- Sc2Bi2Sb2Te9 [Cm]: rev-vdW-DF2 E_form -0.51 eV atom⁻¹
- Zr6GeSb2 [P-62c]: LDA (remark: doubtful: it includes the strain energy of another functional's geometry) E_form -0.66 eV atom⁻¹
- CdHfF6 [R-3]: LDA (remark: doubtful: it includes the strain energy of another functional's geometry) E_form -3.38 eV atom⁻¹
- Cd3Hg4Se2Te5 [R3m]: PBEsol+D3(BJ) (remark: doubtful: it includes the strain energy of another functional's geometry) E_form -0.10 eV atom⁻¹
- Sr4SO3 [P-43m]: r2SCAN E_form -2.57 eV atom⁻¹
- Zr2WAu [P4/mmm]: PBEsol E_form -0.27 eV atom⁻¹
- In4N2PAs [Cm]: r2SCAN E_form -0.03 eV atom⁻¹
- SrPbZn2O2S2 [P3m1]: r²SCAN+rVV10 E_form -1.62 eV atom⁻¹
- Ga4Al3P2As5 [Imm2]: LAK (remark: doubtful: it includes the strain energy of another functional's geometry) E_form -0.55 eV atom⁻¹
- PtWTe4 [R-3m]: revTPSS (remark: doubtful: it includes the strain energy of another functional's geometry) E_form -0.03 eV atom⁻¹
- MnFeCo3Ni3 [Cmmm]: HSE06 (remark: doubtful: it includes the strain energy of another functional's geometry) E_form -0.14 eV atom⁻¹
- Ta4V5 [I4/mmm]: SCAN (remark: doubtful: it includes the strain energy of another functional's geometry) E_form 0.03 eV atom⁻¹
- NiPt2Cu3 [Pmmm]: SevenNet-l3i5 (machine-learned potential) E_form -0.12 eV atom⁻¹
- CaTa2Sb2O11 [Cm]: vdW-DF-cx (remark: doubtful: it includes the strain energy of another functional's geometry) E_form -2.16 eV atom⁻¹
- ordered Ag4Al1.5Ga1.5 [Pm], ordered Pm structure with 67% unlike-atom pairs: PET-OMat-S (machine-learned potential) E_form -0.03 eV atom⁻¹
- NbFeSb [P63mc]: PBEsol E_form -0.21 eV atom⁻¹
- ZnGeIn2O5 [P3m1]: LDA E_form -1.45 eV atom⁻¹
- Pb3Cd2Se2Te3 [Immm]: MACE-MPA-0 (machine-learned potential) E_form -0.42 eV atom⁻¹
- TiMn2Ga5 [I4/mmm]: PBEsol E_form -0.30 eV atom⁻¹
- Ru5Ni4 [I4/mmm]: SevenNet-l3i5 (machine-learned potential) E_form 0.12 eV atom⁻¹
- Ge3Si5 [Fmm2]: HSE06 (remark: doubtful: it includes the strain energy of another functional's geometry) E_form 0.01 eV atom⁻¹
- AlIn5Sb6 [P31m]: r2SCAN E_form -0.24 eV atom⁻¹
- Ta3Mo4 [I4mm]: rSCAN (remark: doubtful: it includes the strain energy of another functional's geometry) E_form -0.15 eV atom⁻¹
- Ag4Sn [C2/m]: GAM E_form -0.05 eV atom⁻¹